Calculated properties

| Formula | Space group | Functional | Formation energy [eV/atom] |
|---|---|---|---|
| HgTiO3 | R-3 | r²SCANh | -2.1 |
| monoclinic Cs3K3Pd2PtC6 | C2, No. 5 | r2SCAN | -0.1 |
| monoclinic Ti7Pd9Sb9 | C2, No. 5 | r2SCAN | -0.5 |
| tetragonal Lu2CrThO8 | P-42m, No. 111 | r2SCAN | -3.3 |